Sc2HfNiCu2Al3 [Amm2], (010) surface, 17.9 Å film
functional: DFT-PBEsol
calculated bandgap: 0.00 eV

Cr$_{2}$NiPd$_{6}$ [Fmmm]
functional: DFT-PBEsol
remark: not the ground state
calculated bandgap: 0.00 eV

Ba3Ca [P4/mmm], (110) surface, 13.5 Å film
functional: r2SCAN+SOC
calculated bandgap: 0.00 eV

Al$_{2}$CTi$_{6}$ [Fm-3m], (111) slab, 4.7-Å-thick slab
functional: PBEsol+SOC
calculated bandgap: 0.00 eV

CaO$_{2}$ [Pa-3]
functional: DD-PBE0
calculated bandgap: 7.17 eV

AgSbS2 [Pnma], (100) surface, 12.4 Å film
functional: DFT-HSE06
calculated bandgap: 1.32 eV
expt.: bulk AgSbS2 (phase not stated): band gap 1.72 eV

Co$_{2}$CuNi [I-4m2], (100) slab, 3.5-Å-thick slab
functional: HSE12s
calculated bandgap: 0.00 eV

AsF$_{6}$K [C2/m], (001) slab, 8.4-Å-thick slab
functional: HSE12
calculated bandgap: 9.26 eV

HfPt$_{2}$Se$_{3}$Te$_{3}$ [Cm]
functional: EV93
remark: doubtful: the gap is so narrow that the bands may be crossed or inverted
calculated bandgap: 0.08 eV

Ag$_{6}$Al [C2/m]
functional: LDA (VWN)
calculated bandgap: 0.00 eV

GeO$_{4}$Sn [Pmmm], (001) slab, 9.8-Å-thick slab
functional: DFT-HSE06
calculated bandgap: 2.61 eV

Al$_{2}$Mo$_{3}$W$_{3}$ [R32], (10-10) slab, 8.1-Å-thick slab
functional: DFT (LDA)
calculated bandgap: 0.00 eV

C$_{4}$MoTi$_{4}$ [I4/m], (001) slab, 8.6-Å-thick slab
functional: r2SCAN+SOC
calculated bandgap: 0.00 eV

CdSn$_{4}$Te$_{5}$ [I4]
functional: HSE12s
calculated bandgap: 0.00 eV

Pt$_{7}$Ti [I4/mmm], (100) slab, 3.9-Å-thick slab
functional: DFT-HSE06
calculated bandgap: 0.00 eV

Cd$_{2}$O$_{4}$Si [Fddd], (001) slab, 8.9-Å-thick slab
functional: GW (G0W0@r2SCAN)
calculated bandgap: 3.50 eV